With GGA-PBEsol, we obtain for LiNbRuGe [F-43m] (cell parameters taken from LiNbRuSi) a theoretical bandgap energy of 0.33 eV.